DFT results

Lu6O12Tc (R-3) (temperature: 300) was studied in Boltzmann equation in r²SCAN, where its mean relative phonon linewidth at room temperature (r2SCAN) equals 3.7 % and its off-diagonal fraction κ_OD/κ_L at room temperature (BTE, r2SCAN) equals 23.47 %.
Within hybrid DFT (HSE06), Cd3O20Zn17 (P-4) is found to have a calculated energy gap of 2.07 eV.
Within r²SCAN's bands fitted to HSE06's (with spin-orbit coupling), mercuric chloride (Cmce) (temperature: 600, bands: hse06, doping: 21) is found to have an E_g used (HSE06+SOC, < 0 for band overlap) of 4.05 eV.
CaPbSe2 (R-3m) was studied in hybrid DFT (HSE06), where its density of states effective mass of holes calculated with the HSE06 hybrid functional equals 0.25 m_e, its density of states effective mass for electrons m_de with the HSE06 hybrid functional equals 0.25 m_e, its valence band complexity factor N_v*K* from HSE06 equals 0.9, its smallest eigenvalue of the HSE06 hole effective mass tensor equals 0.26 m_e, its maximum effective mass of holes over all directions with the HSE06 hybrid functional equals 0.31 m_e and its HSE06 minimum direct VB1–VB2 splitting near the VBM equals 1.01 eV.